Relaxed structures from a DFT study of these cases:
- a Ga vacancy with added H near the interface of amorphous SiO2 on β-Ga2O3(-201)
- a Ga vacancy near the interface of amorphous SiO2 on β-Ga2O3(-201)

They can include metastable forms and reference structures, such as a clean host or a free molecule. Learned potentials proposed many of the starting structures, and made any amorphous part.

A periodic cell (Ga59O156Si33, charge +1), relaxed in r2SCAN:
248
Lattice="10.5862 0 0 0.3246 10.5813 0 0 0 27.0751" pbc="T T T"
Ga 4.119 6.838 0.304
Ga 8.016 0.593 0.374
Ga 10.286 2.892 0.635
Ga 1.78 4.767 0.686
O 9.799 1.113 0.848
O 3.537 5.164 0.856
O 5.844 7.167 0.912
O 8.071 9.395 0.903
O 1.45 3.03 1.119
O 8.99 6.537 1.065
O 2.088 0.332 1.222
Ga 6.399 8.835 1.313
O 10.787 8.88 1.272
O 6.96 1.641 1.418
O 3.056 7.996 1.386
O 4.141 2.385 1.496
O 6.314 4.48 1.483
O 5.158 10.109 1.522
O 9.094 3.862 1.58
O 0.864 5.971 1.704
Ga 4.566 4.112 2.236
Ga 0.174 0.073 2.276
Ga 7.473 3.233 2.312
Ga 6.613 6.12 2.35
Ga 9.063 8.449 2.269
Ga 5.345 1.197 2.35
Ga 2.476 2.087 2.41
Ga 1.505 7.543 2.439
Ga 3.547 9.599 2.409
Ga 9.72 5.459 2.546
O 7.226 7.992 2.982
O 0.806 1.521 3.317
O 1.74 9.313 3.332
O 9.549 10.046 3.262
O 3.513 0.744 3.447
O 3.005 3.671 3.406
O 5.109 5.677 3.412
O 10.074 7.28 3.419
O 5.793 2.876 3.454
O 7.975 5.304 3.463
O 6.383 0.095 3.646
O 8.548 2.279 3.658
O 0.157 4.379 3.747
O 4.557 8.534 3.682
O 2.355 6.534 3.804
Ga 8.059 0.598 4.156
Ga 10.247 2.681 4.204
Ga 1.87 4.819 4.245
Ga 4.076 6.874 4.299
Ga 6.218 9.032 4.26
Ga 1.584 9.416 5.224
Ga 3.42 0.933 5.29
Ga 5.598 3.091 5.264
Ga 7.789 5.213 5.309
Ga 9.973 7.313 5.286
O 5.1 1.411 5.86
O 7.285 3.542 5.875
O 9.473 5.654 5.901
O 1.064 7.771 5.858
O 3.252 9.838 5.867
O 0.076 0.043 5.971
O 7.906 0.708 6.032
O 2.262 2.152 6.032
O 8.741 8.491 5.974
O 10.093 2.816 6.074
O 4.454 4.27 6.085
O 1.712 4.931 6.108
O 6.595 6.4 6.053
O 3.895 7.039 6.147
O 6.03 9.144 6.085
Ga 0.708 1.567 7.046
Ga 9.428 10.034 6.983
Ga 6.119 0.351 7.055
Ga 8.317 2.464 7.089
Ga 2.901 3.674 7.091
Ga 10.503 4.56 7.122
Ga 5.071 5.79 7.146
Ga 2.101 6.67 7.113
Ga 7.231 7.891 7.098
Ga 4.271 8.789 7.157
O 7.644 9.662 8.006
O 9.511 1.206 8.076
O 1.133 3.305 8.106
O 0.538 6.098 8.109
O 2.704 8.209 8.126
O 4.917 10.348 8.144
O 6.787 1.834 8.167
O 8.936 3.975 8.162
O 3.322 5.43 8.16
O 5.508 7.572 8.192
O 10.412 8.96 8.217
O 1.714 0.488 8.273
O 3.923 2.598 8.324
O 6.099 4.726 8.361
O 8.222 6.85 8.397
Ga 1.507 9.401 8.826
Ga 3.383 0.937 8.914
Ga 5.604 3.042 8.913
Ga 9.95 7.288 8.864
Ga 7.777 5.16 8.999
Ga 7.435 9.822 9.791
Ga 9.365 1.303 9.926
Ga 1.03 3.399 9.964
Ga 3.226 5.554 10.018
Ga 5.405 7.734 10.078
O 9.122 10.21 10.414
O 0.452 1.752 10.525
O 2.7 3.87 10.562
O 4.915 6.037 10.627
O 3.153 1.103 10.738
O 10.411 4.559 10.73
O 9.973 7.39 10.672
O 4.154 8.901 10.734
O 1.32 9.466 10.662
O 5.517 3.141 10.772
O 7.569 4.982 10.835
O 2.054 6.727 10.779
O 6.982 8.344 10.787
O 6.077 0.263 10.972
O 8.326 2.266 11.174
Ga 10.187 9.065 11.563
Ga 5.876 4.811 11.724
Ga 0.429 6.143 11.67
Ga 2.584 8.345 11.698
Ga 8.908 4.035 11.776
Ga 1.433 0.697 11.855
Ga 4.535 10.486 11.921
Ga 6.413 1.913 11.997
Ga 3.542 2.826 11.955
Ga 7.225 9.625 12.459
O 10.35 0.128 12.589
O 4.702 1.585 12.747
O 2.861 9.99 12.689
O 4.272 4.438 12.779
O 0.71 7.857 12.809
O 1.929 2.292 12.872
O 1.444 5.08 12.945
O 9.357 5.601 12.852
O 8.813 8.878 12.876
Ga 9.075 1.31 13
O 6.847 3.631 13.128
O 6.256 6.597 13.055
O 3.465 7.286 13.062
O 7.381 0.76 13.206
O 5.587 9.463 13.227
O 9.683 3.001 13.274
Ga 3.086 5.59 13.54
O 7.354 7.233 13.634
Ga 0.812 3.497 13.701
Ga 4.967 7.911 13.819
Si 8.634 6.197 14.141
Si 0.447 7.91 14.42
Si 6.902 3.786 14.777
O 9.588 7.252 14.895
O 0.799 9.383 14.937
O 7.862 5.097 15.033
O 1.485 6.862 15.073
O 7.539 2.464 15.449
O 0.687 4.176 15.402
O 5.456 4.022 15.49
O 4.91 7.282 15.471
O 9.239 0.445 15.553
O 3.096 5.202 15.585
Si 1.434 5.486 15.923
Si 0.442 10.464 16.078
O 1.137 1.141 16.279
Si 8.059 1.243 16.366
O 3.166 2.845 16.381
Si 4.122 4.138 16.382
Si 4.88 8.072 16.846
O 3.934 9.409 16.838
O 6.837 0.35 16.932
O 6.416 8.48 17.2
Si 2.09 2.027 17.28
O 0.912 5.87 17.375
O 0.434 9.59 17.427
O 8.885 1.755 17.649
O 4.411 4.619 17.903
O 4.228 7.182 18.038
Si 6.753 9.81 18.053
O 3.049 1.109 18.178
O 8.046 4.141 18.171
O 1.263 2.956 18.321
Si 3.803 10.158 18.29
O 9.114 6.423 18.695
Si 8.42 2.721 18.84
Si 4.833 5.914 18.825
O 6.436 6.114 18.803
Si 10.736 6.266 18.754
Si 0.965 9.228 18.915
O 5.346 10.136 18.854
Si 7.87 5.463 19.096
O 2.552 9.495 19.1
O 7.992 9.544 19.062
O 0.743 7.668 19.241
O 7.07 2.155 19.544
Si 0.591 3.452 19.727
O 9.685 2.83 19.835
O 0.511 5.067 19.759
O 10.552 10.105 19.854
O 4.271 5.881 20.336
Si 9.011 9.803 20.304
O 7.876 4.98 20.638
Si 6.944 1.547 21.056
O 1.38 3.052 21.055
O 8.118 0.458 21.152
O 5.495 0.87 21.282
O 9.11 8.545 21.32
O 3.318 10.273 21.721
Si 4.373 5.585 21.948
Si 7.286 4.356 22.018
O 3.533 2.293 22.149
O 7.315 2.739 22.072
Si 4.136 0.814 22.159
O 5.722 4.725 22.169
Si 2.325 3.33 22.333
O 3.014 4.791 22.35
O 0.895 8.773 22.544
Si 9.835 8.641 22.775
Si 2.168 9.77 22.818
O 4.504 6.878 22.921
O 8.261 4.916 23.168
O 1.185 0.576 23.293
O 9.291 9.992 23.507
O 9.328 7.334 23.588
O 4.547 0.522 23.695
O 1.468 3.087 23.714
O 3.068 9.192 24.027
Si 8.266 6.214 24.132
O 6.73 6.639 24.252
Si 0.924 1.713 24.387
Si 5.22 7.183 24.378
Si 4.409 9.896 24.645
O 9.932 1.6 24.748
O 5.532 8.763 24.653
Si 9.005 0.239 24.892
O 8.71 5.788 25.614
O 4.284 6.671 25.582
O 7.683 0.718 25.661
O 1.674 1.417 25.812
O 9.937 9.703 25.924
O 4.093 10.469 26.13
O 0.239 7.221 26.308
O 1.818 9.36 26.335
Si 2.267 0.16 26.662
O 10.724 4.63 26.713
Si 0.383 8.771 26.692
Si 9.79 6.033 26.762

A periodic cell (Ga59O156Si33, charge +1), relaxed in r2SCAN:
248
Lattice="10.5862 0 0 0.3246 10.5813 0 0 0 27.0751" pbc="T T T"
Ga 4.115 6.841 0.302
Ga 8.014 0.595 0.375
Ga 10.281 2.894 0.638
Ga 1.779 4.765 0.685
O 9.799 1.113 0.844
O 3.533 5.168 0.846
O 5.84 7.172 0.907
O 8.07 9.395 0.898
O 1.444 3.032 1.122
O 8.989 6.541 1.065
O 2.082 0.326 1.224
Ga 6.398 8.838 1.308
O 10.784 8.881 1.272
O 6.966 1.638 1.425
O 3.053 7.997 1.39
O 4.133 2.382 1.476
O 6.315 4.484 1.465
O 5.157 10.108 1.526
O 9.096 3.863 1.587
O 0.864 5.966 1.71
Ga 4.576 4.094 2.212
Ga 0.174 0.079 2.274
Ga 5.332 1.213 2.333
Ga 7.462 3.244 2.304
Ga 6.604 6.11 2.338
Ga 9.06 8.45 2.266
Ga 2.491 2.097 2.403
Ga 1.504 7.54 2.439
Ga 3.544 9.602 2.41
Ga 9.719 5.458 2.545
O 7.223 7.995 2.977
O 0.806 1.524 3.319
O 1.733 9.311 3.333
O 9.544 10.052 3.259
O 3.005 3.677 3.41
O 5.107 5.676 3.41
O 10.074 7.283 3.42
O 3.502 0.739 3.451
O 5.799 2.877 3.454
O 7.977 5.316 3.465
O 6.369 0.105 3.65
O 8.545 2.295 3.665
O 4.546 8.537 3.69
O 0.15 4.389 3.767
O 2.344 6.543 3.82
Ga 8.048 0.612 4.135
Ga 10.247 2.684 4.2
Ga 1.871 4.819 4.244
Ga 6.212 9.037 4.244
Ga 4.074 6.869 4.289
Ga 5.595 3.098 5.249
Ga 1.587 9.41 5.216
Ga 3.414 0.937 5.284
Ga 7.791 5.207 5.302
Ga 9.976 7.304 5.28
O 5.089 1.423 5.865
O 7.277 3.546 5.892
O 9.468 5.655 5.919
O 1.054 7.779 5.88
O 3.246 9.845 5.879
O 0.084 0.036 5.985
O 7.908 0.715 6.023
O 2.261 2.158 6.037
O 8.746 8.483 5.977
O 10.091 2.81 6.082
O 4.454 4.266 6.098
O 1.709 4.932 6.119
O 6.6 6.393 6.058
O 3.899 7.035 6.144
O 6.033 9.144 6.077
Ga 6.117 0.354 7.025
Ga 0.714 1.57 7.04
Ga 9.427 10.03 6.962
Ga 8.317 2.461 7.083
Ga 2.904 3.671 7.096
Ga 10.505 4.561 7.128
Ga 5.074 5.787 7.139
Ga 2.104 6.665 7.107
Ga 7.234 7.886 7.087
Ga 4.279 8.788 7.14
O 7.655 9.671 7.983
O 9.502 1.19 8.088
O 1.127 3.306 8.121
O 0.538 6.101 8.129
O 2.717 8.2 8.122
O 4.928 10.347 8.146
O 6.791 1.821 8.179
O 8.939 3.965 8.177
O 3.322 5.434 8.17
O 5.516 7.574 8.183
O 10.391 8.978 8.247
O 1.718 0.504 8.276
O 3.917 2.599 8.34
O 6.091 4.728 8.375
O 8.215 6.851 8.408
Ga 1.518 9.404 8.765
Ga 3.392 0.93 8.928
Ga 5.603 3.036 8.908
Ga 9.94 7.292 8.86
Ga 7.775 5.154 8.993
Ga 7.39 9.903 9.738
Ga 9.354 1.29 9.921
Ga 1.018 3.405 9.974
Ga 3.217 5.574 10.021
Ga 5.411 7.757 10.056
O 9.066 10.205 10.51
O 0.419 1.764 10.56
O 2.68 3.898 10.583
O 4.909 6.072 10.641
O 1.364 9.47 10.608
O 3.124 1.135 10.748
O 9.943 7.411 10.686
O 6.984 8.415 10.741
O 4.188 8.938 10.724
O 5.51 3.153 10.772
O 10.4 4.576 10.752
O 7.564 4.989 10.839
O 2.043 6.753 10.797
O 6.026 0.321 10.921
O 8.32 2.265 11.175
Ga 10.308 9.08 11.462
Ga 5.865 4.816 11.7
Ga 0.421 6.159 11.68
Ga 2.651 8.372 11.652
Ga 8.892 4.044 11.785
Ga 1.413 0.708 11.874
Ga 6.381 1.912 12.008
Ga 3.536 2.838 11.955
Ga 4.471 10.537 11.962
Ga 7.105 9.633 12.351
O 10.315 0.051 12.579
O 2.814 9.986 12.693
O 4.689 1.614 12.779
O 4.281 4.463 12.78
O 0.578 7.875 12.833
Ga 9.07 1.305 12.891
O 1.916 2.3 12.885
O 1.437 5.098 12.949
O 9.329 5.602 12.892
O 6.388 6.785 13.025
O 3.484 7.298 13.035
O 7.406 0.666 13.128
O 6.849 3.625 13.132
O 8.285 8.379 13.128
O 5.527 9.516 13.245
O 9.676 2.983 13.266
Ga 3.086 5.611 13.536
Ga 0.8 3.508 13.7
O 7.488 7.369 13.805
Ga 4.986 7.917 13.807
Si 8.719 6.126 14.254
Si 0.48 7.896 14.459
Si 6.885 3.752 14.781
O 1.575 6.866 15.042
O 9.679 7.161 15.018
O 0.798 9.372 14.965
O 7.82 5.089 15.072
O 7.538 2.424 15.422
O 0.651 4.225 15.388
O 5.446 3.976 15.501
O 4.894 7.286 15.459
O 9.213 0.386 15.593
O 3.101 5.169 15.593
Si 1.455 5.499 15.922
Si 0.425 10.445 16.112
O 1.11 1.13 16.304
Si 8.042 1.217 16.373
O 3.148 2.816 16.395
Si 4.114 4.102 16.396
Si 4.863 8.062 16.843
O 6.808 0.347 16.947
O 3.915 9.398 16.856
O 6.399 8.472 17.202
Si 2.074 2.005 17.302
O 0.922 5.915 17.362
O 0.44 9.559 17.45
O 8.865 1.753 17.647
O 4.41 4.591 17.911
O 4.212 7.154 18.022
Si 6.737 9.797 18.064
O 3.028 1.087 18.205
O 8.036 4.137 18.166
O 1.252 2.948 18.331
Si 3.79 10.137 18.313
Si 10.726 6.269 18.745
O 9.104 6.421 18.669
Si 8.402 2.717 18.84
Si 4.825 5.898 18.823
O 6.426 6.109 18.795
Si 0.96 9.213 18.946
O 5.334 10.116 18.872
Si 7.862 5.461 19.089
O 2.547 9.468 19.129
O 7.985 9.536 19.063
O 0.725 7.657 19.277
O 7.051 2.157 19.545
Si 0.572 3.446 19.732
O 0.491 5.059 19.736
O 9.667 2.822 19.835
O 10.543 10.105 19.864
O 4.263 5.876 20.332
Si 8.999 9.801 20.31
O 7.875 4.984 20.632
O 8.107 0.46 21.148
Si 6.934 1.551 21.06
O 1.354 3.065 21.067
O 5.488 0.87 21.291
O 9.099 8.545 21.326
O 3.312 10.274 21.72
Si 4.368 5.586 21.946
Si 7.284 4.362 22.016
O 3.522 2.299 22.125
O 7.315 2.745 22.069
Si 4.123 0.82 22.16
O 5.719 4.726 22.161
Si 2.317 3.334 22.336
O 3.008 4.795 22.35
O 0.889 8.776 22.54
Si 9.83 8.645 22.78
Si 2.163 9.772 22.819
O 4.502 6.881 22.913
O 8.259 4.925 23.163
O 1.181 0.581 23.29
O 9.289 10 23.504
O 9.325 7.339 23.593
O 4.52 0.543 23.702
O 1.472 3.087 23.721
O 3.063 9.192 24.026
Si 8.262 6.218 24.135
O 6.726 6.642 24.249
Si 0.927 1.712 24.393
Si 5.218 7.193 24.371
O 5.536 8.777 24.621
Si 4.403 9.9 24.643
O 9.935 1.601 24.753
Si 9.005 0.242 24.894
O 8.706 5.789 25.614
O 4.281 6.696 25.576
O 7.683 0.721 25.66
O 1.682 1.411 25.811
O 9.936 9.699 25.918
O 4.094 10.454 26.135
O 0.236 7.22 26.308
O 1.815 9.358 26.334
Si 2.268 0.155 26.667
O 10.72 4.632 26.713
Si 0.381 8.771 26.693
Si 9.787 6.034 26.763

A periodic cell (Ga59O156Si33, charge +1), relaxed in r2SCAN:
248
Lattice="10.5862 0 0 0.3246 10.5813 0 0 0 27.0751" pbc="T T T"
Ga 4.124 6.842 0.309
Ga 8.021 0.595 0.378
Ga 10.292 2.891 0.645
Ga 1.786 4.767 0.691
O 9.806 1.111 0.849
O 3.544 5.165 0.852
O 5.851 7.171 0.913
O 8.077 9.396 0.905
O 1.461 3.027 1.114
O 8.992 6.534 1.066
O 2.096 0.327 1.221
Ga 6.405 8.838 1.321
O 10.793 8.878 1.275
O 6.964 1.646 1.417
O 3.061 7.997 1.392
O 4.148 2.388 1.499
O 6.319 4.482 1.485
O 5.163 10.112 1.525
O 9.099 3.864 1.582
O 0.869 5.973 1.706
Ga 4.572 4.115 2.237
Ga 0.18 0.074 2.28
Ga 7.478 3.236 2.319
Ga 9.068 8.452 2.273
Ga 5.351 1.2 2.355
Ga 2.483 2.09 2.412
Ga 6.619 6.122 2.352
Ga 1.508 7.545 2.446
Ga 3.552 9.601 2.415
Ga 9.725 5.461 2.552
O 7.232 7.994 2.984
O 0.812 1.525 3.316
O 1.744 9.316 3.336
O 9.555 10.048 3.264
O 3.517 0.748 3.45
O 3.009 3.676 3.405
O 5.112 5.681 3.41
O 10.08 7.282 3.421
O 5.802 2.878 3.458
O 7.98 5.305 3.466
O 6.392 0.096 3.645
O 8.558 2.278 3.658
O 0.164 4.377 3.747
O 4.565 8.536 3.683
O 2.361 6.536 3.808
Ga 8.067 0.599 4.165
Ga 10.254 2.681 4.215
Ga 1.874 4.821 4.249
Ga 4.081 6.877 4.303
Ga 6.225 9.036 4.264
Ga 1.587 9.424 5.231
Ga 3.419 0.941 5.294
Ga 5.606 3.095 5.269
Ga 7.796 5.215 5.315
Ga 9.977 7.322 5.289
O 5.103 1.414 5.855
O 7.293 3.544 5.877
O 9.481 5.661 5.898
O 1.07 7.777 5.859
O 3.257 9.844 5.869
O 0.081 0.051 5.98
O 7.912 0.713 6.037
O 2.261 2.158 6.036
O 8.749 8.502 5.976
O 10.096 2.821 6.081
O 4.46 4.275 6.086
O 1.715 4.937 6.111
O 6.601 6.407 6.051
O 3.901 7.046 6.15
O 6.037 9.15 6.088
Ga 9.433 10.047 6.997
Ga 6.123 0.358 7.055
Ga 0.706 1.575 7.063
Ga 8.322 2.471 7.107
Ga 2.904 3.68 7.093
Ga 10.506 4.569 7.127
Ga 5.078 5.797 7.148
Ga 2.105 6.678 7.117
Ga 7.24 7.896 7.098
Ga 4.277 8.795 7.159
O 7.652 9.667 8.006
O 9.514 1.213 8.098
O 1.136 3.312 8.112
O 0.544 6.105 8.116
O 2.708 8.217 8.131
O 4.922 10.353 8.144
O 6.777 1.843 8.154
O 8.938 3.996 8.157
O 3.326 5.437 8.157
O 5.515 7.579 8.192
O 10.42 8.964 8.224
O 1.723 0.495 8.282
O 3.927 2.606 8.322
O 6.108 4.736 8.364
O 8.228 6.858 8.398
Ga 1.512 9.41 8.836
Ga 3.394 0.945 8.913
Ga 5.608 3.053 8.914
Ga 9.953 7.294 8.87
Ga 7.785 5.168 9.018
Ga 7.462 9.814 9.791
Ga 9.349 1.326 9.97
Ga 1.031 3.398 9.97
Ga 3.22 5.563 10.012
Ga 5.416 7.74 10.077
O 9.14 10.213 10.424
O 0.457 1.752 10.536
O 2.7 3.88 10.564
O 4.905 6.052 10.623
O 3.18 1.113 10.742
O 10.404 4.542 10.748
O 9.97 7.396 10.682
O 4.17 8.908 10.742
O 1.332 9.475 10.674
O 5.491 3.16 10.77
O 2.052 6.733 10.785
O 6.998 8.34 10.788
O 7.574 5.039 10.854
O 6.105 0.254 10.971
O 8.215 2.374 10.992
Ga 10.199 9.078 11.572
Ga 5.885 4.835 11.713
Ga 0.417 6.137 11.664
Ga 2.595 8.353 11.699
Ga 8.885 3.983 11.776
Ga 1.445 0.715 11.861
Ga 6.505 1.921 11.94
Ga 3.592 2.827 11.926
Ga 4.564 10.489 11.927
Ga 7.248 9.622 12.453
O 10.385 0.124 12.618
O 4.771 1.59 12.722
O 2.883 10.004 12.691
O 4.29 4.441 12.778
O 0.71 7.852 12.813
O 1.969 2.302 12.868
O 1.441 5.088 12.942
O 9.368 5.54 12.877
O 8.844 8.912 12.902
O 6.873 3.639 13.115
O 6.239 6.562 13.056
O 3.46 7.298 13.074
O 7.43 0.768 13.183
O 5.612 9.455 13.232
O 9.688 2.899 13.262
Ga 9.165 1.146 13.438
Ga 3.091 5.588 13.508
O 7.359 7.209 13.606
Ga 0.804 3.493 13.658
Ga 4.989 7.893 13.805
Si 8.622 6.18 14.132
Si 0.429 7.896 14.414
Si 6.894 3.798 14.756
O 9.571 7.244 14.886
O 0.77 9.377 14.944
O 7.856 5.092 15.049
O 1.467 6.867 15.09
O 7.52 2.465 15.44
O 0.683 4.157 15.373
O 9.274 0.547 15.464
O 5.451 4.023 15.476
O 4.917 7.272 15.465
O 3.087 5.203 15.568
Si 1.424 5.469 15.9
Si 0.47 10.476 16.07
O 1.162 1.14 16.271
Si 8.048 1.268 16.364
O 3.173 2.85 16.372
Si 4.118 4.152 16.364
Si 4.886 8.064 16.834
O 3.946 9.408 16.82
O 6.879 0.312 16.912
O 6.424 8.465 17.196
Si 2.11 2.036 17.278
O 0.903 5.826 17.362
O 0.365 9.642 17.429
O 8.906 1.744 17.631
O 4.404 4.627 17.888
O 4.232 7.191 18.04
Si 6.765 9.789 18.052
O 3.073 1.114 18.168
O 8.044 4.116 18.167
O 1.273 2.949 18.322
Si 3.81 10.157 18.27
Si 10.73 6.252 18.728
O 9.108 6.405 18.675
Si 8.432 2.702 18.837
Si 4.83 5.914 18.82
O 6.434 6.098 18.797
O 5.354 10.134 18.836
Si 0.946 9.235 18.899
Si 7.867 5.444 19.086
O 2.533 9.506 19.055
O 7.996 9.531 19.069
O 0.732 7.669 19.184
O 7.087 2.114 19.53
Si 0.598 3.453 19.725
O 9.697 2.814 19.826
O 0.506 5.067 19.752
O 10.55 10.093 19.867
O 4.268 5.878 20.331
Si 9.009 9.785 20.318
O 7.884 4.965 20.628
Si 6.946 1.529 21.052
O 1.376 3.057 21.057
O 8.116 0.438 21.165
O 5.496 0.852 21.274
O 9.113 8.524 21.327
O 3.319 10.255 21.71
Si 4.377 5.58 21.943
Si 7.289 4.348 22.011
Si 4.133 0.801 22.148
O 3.535 2.283 22.118
O 7.314 2.731 22.056
O 5.726 4.719 22.155
Si 2.333 3.321 22.33
O 3.022 4.782 22.349
O 0.898 8.758 22.543
Si 9.84 8.625 22.784
Si 2.171 9.757 22.814
O 4.51 6.87 22.918
O 8.261 4.905 23.163
O 1.19 0.567 23.28
O 9.296 9.977 23.512
O 9.333 7.317 23.593
O 4.535 0.525 23.689
O 1.484 3.072 23.713
O 3.072 9.182 24.023
Si 8.269 6.199 24.136
O 6.733 6.626 24.254
Si 0.934 1.698 24.383
Si 5.226 7.181 24.375
O 5.544 8.765 24.623
Si 4.413 9.89 24.638
O 9.941 1.589 24.738
Si 9.013 0.231 24.894
O 8.713 5.771 25.616
O 4.29 6.687 25.583
O 7.692 0.714 25.662
O 1.685 1.397 25.804
O 9.949 9.7 25.926
O 4.103 10.452 26.127
O 0.236 7.216 26.307
O 1.828 9.345 26.337
Si 2.276 0.145 26.663
O 0.143 4.628 26.717
Si 0.39 8.764 26.697
Si 9.792 6.027 26.766
